Simulation summary

| Crystal | Space group | System | Method | Remark | Result | lab value |
|---|---|---|---|---|---|---|
| MnPt2Ni5 | Cmmm | - | SCAN | - | magnetic moment 1.07 μB per atom | - |
| CoRuFe16 | C2/m | - | PBEsol | - | density 9.634 g/cm³; mean distance to the nearest neighbour 2.388 Å; lattice constant a 8.047 Å; lattice constant b 7.282 Å; lattice constant c 6.849 Å; β of the conventional cell 115.2 ° | - |
| TiV2C2 | Immm | - | HSE06 | - | lowest optical phonon at the zone centre (negative if imaginary) 225.6 cm⁻¹ | - |
| PdPt2PTe | P21/m | - | PET-OMat-S (machine-learned potential) | - | bulk modulus 107 GPa | - |
| Sr2TeI2 | R-3m | - | LDA | - | calculated smallest direct gap 3.470 eV | - |
| LuTaSe4 | P2/c | pressurized to 1 GPa | HSE12s | - | calculated band gap 1.11 eV | - |
| WO3 | Pm-3m | at 10 GPa | MS-B86bl | doubtful | electron effective mass 0.24 electron masses | WO3 (P21/c) at ambient pressure: electron mass = 0.9 m_e (298 K, approximate value) |
| zinc-blende InN | - | +2.25% shear, axes [110] and [001] | HSEsol | - | calculated band gap 0.50 eV | unstrained InN (zincblende, F-43m): band gap = 0.61 eV (direct) |
| Ti5Co6Ni | Immm | - | SCAN | - | density of states within about 0.4 eV of the Fermi level 0.733 states/eV per atom | - |
| SeO2 | P212121 | - | SCAN | - | calculated band gap 3.77 eV | - |
| ordered Mg0.4Hg0.2Zn0.4Te | I-4m2 | - | HSE06 | - | calculated band gap 1.80 eV | - |
| Cu3SbS4 | P-43m | -3% biaxial strain in the (110) plane | WC | - | density of states within about 0.2 eV of the Fermi level 0.233 states/eV per atom | - |